Simulation summary

At the full matrix elements in PBEsol, on HSE06's bands level, 2H-AlP (carriers: electrons) shows a mobility of electrons from a full-matrix-element calculation of 310 cm² V⁻¹ s⁻¹.
According to full matrix elements in PBEsol, on HSE06's bands, mercury beryllium selenide (HgBeSe2) (I-42d) (carriers: electrons) has a mobility of electrons from a full-matrix-element calculation of 420 cm² V⁻¹ s⁻¹.
At the full matrix elements in PBEsol, on HSE06's bands level, copper aluminum sulfide (CuAlS2) (P-42c) shows a mobility of electrons from a full-matrix-element calculation of 590 cm² V⁻¹ s⁻¹.
At the full matrix elements in PBEsol, on HSE06's bands level, lithium holmium sulfide (LiHoS2) (R-3m) (carriers: electrons) shows a mobility of electrons from a full-matrix-element calculation of 84 cm² V⁻¹ s⁻¹.
At the full matrix elements in PBEsol, on HSE06's bands level, luzonite Ga3AlAs4 shows a mobility of electrons from a full-matrix-element calculation of 5600 cm² V⁻¹ s⁻¹.
At the full matrix elements in PBEsol, on HSE06's bands level, wurtzite AlSb (P63mc) (carriers: electrons) shows a mobility of electrons from a full-matrix-element calculation of 240 cm² V⁻¹ s⁻¹.
At the full matrix elements in PBEsol, on HSE06's bands level, beryllium phosphide (BeP2) (P21/c) (carriers: electrons) shows a mobility of electrons from a full-matrix-element calculation of 410 cm² V⁻¹ s⁻¹.
According to full matrix elements in PBEsol, on HSE06's bands, rhombohedral Al4C3 (R-3m) has a mobility of electrons from a full-matrix-element calculation of 290 cm² V⁻¹ s⁻¹.
According to full matrix elements in PBEsol, on HSE06's bands, ZnIn2SnP4 (I-42m) has a mobility of electrons from a full-matrix-element calculation of 4500 cm² V⁻¹ s⁻¹.
At the full matrix elements in PBEsol, on HSE06's bands level, copper aluminum telluride (CuAlTe2) (Pmc21) (carriers: electrons) shows a mobility of electrons from a full-matrix-element calculation of 530 cm² V⁻¹ s⁻¹.
At the full matrix elements in PBEsol, on HSE06's bands level, silver zinc gallium selenide (AgZn2GaSe4) (I-4) (carriers: electrons) shows a mobility of electrons from a full-matrix-element calculation of 1200 cm² V⁻¹ s⁻¹.
At the full matrix elements in PBEsol, on HSE06's bands level, beryllium gallium tin arsenide (BeGa2SnAs4) (I-4) (carriers: electrons) (remark: not converged) shows a mobility of electrons from a full-matrix-element calculation of 2300 cm² V⁻¹ s⁻¹.
At the full matrix elements in PBEsol, on HSE06's bands level, Na2PdH4 (I4/mmm) (carriers: electrons) shows a mobility of electrons from a full-matrix-element calculation of 43 cm² V⁻¹ s⁻¹.
At the full matrix elements in PBEsol, on HSE06's bands level, hexagonal La2O3 (P-3m1) (carriers: electrons) shows a mobility of electrons from a full-matrix-element calculation of 14 cm² V⁻¹ s⁻¹.
At the full matrix elements in PBEsol, on HSE06's bands level, InGeSe (P-3m1) (carriers: electrons) shows a mobility of electrons from a full-matrix-element calculation of 4600 cm² V⁻¹ s⁻¹.
At the full matrix elements in PBEsol, on HSE06's bands level, Ag3GeF7 (Cm) shows a mobility of electrons from a full-matrix-element calculation of 15 cm² V⁻¹ s⁻¹ and a mobility of holes computed using the full matrix elements of 0.0 cm² V⁻¹ s⁻¹.
According to full matrix elements in PBEsol, on HSE06's bands, rubidium rhodium telluride (RbRhTe2) (R-3m) (carriers: electrons) has a mobility of electrons from a full-matrix-element calculation of 1000 cm² V⁻¹ s⁻¹.
At the full matrix elements in PBEsol, on HSE06's bands level, GeSiC2 (P-4m2) (carriers: electrons) shows a mobility of electrons from a full-matrix-element calculation of 1500 cm² V⁻¹ s⁻¹.
At the full matrix elements in PBEsol, on HSE06's bands level, Ba2Pd(PO4)2 (C2/m) (remark: not converged) shows a mobility of electrons from a full-matrix-element calculation of 1 cm² V⁻¹ s⁻¹.
At the full matrix elements in PBEsol, on HSE06's bands level, InAl3Sb4 (P-43m) shows a mobility of electrons from a full-matrix-element calculation of 690 cm² V⁻¹ s⁻¹.
At the full matrix elements in PBEsol, on HSE06's bands level, α-PbO2-type SnO2 (Pbcn) (carriers: electrons) shows a mobility of electrons from a full-matrix-element calculation of 400 cm² V⁻¹ s⁻¹.
According to full matrix elements in PBEsol, on HSE06's bands, magnesium mercury telluride (Mg3HgTe4) (I-42m) (carriers: electrons) has a mobility of electrons from a full-matrix-element calculation of 400 cm² V⁻¹ s⁻¹.
According to full matrix elements in PBEsol, on HSE06's bands, yttrium carbide (Y4C3) (I-43d) (carriers: electrons) has a mobility of electrons from a full-matrix-element calculation of 120 cm² V⁻¹ s⁻¹.
According to full matrix elements in PBEsol, on HSE06's bands, Cu2Al2Te3Se (C2) has a mobility of electrons from a full-matrix-element calculation of 1200 cm² V⁻¹ s⁻¹.
At the full matrix elements in PBEsol, on HSE06's bands level, zinc-blende BeTe (carriers: electrons) shows a mobility of electrons from a full-matrix-element calculation of 430 cm² V⁻¹ s⁻¹.
According to full matrix elements in PBEsol, on HSE06's bands, Cd2InAsS2 (Imm2) (carriers: electrons) has a mobility of electrons from a full-matrix-element calculation of 1400 cm² V⁻¹ s⁻¹.